crystal  space group  functional  shear modulus G [GPa]  Young's modulus of elasticity [GPa]  Poisson's ratio  calculated density [g/cc]  bulk modulus B [GPa]  A^U
MgAg8In2  C2/m  r²SCAN  20.8  57.9  0.39  9.25  87.5  7.4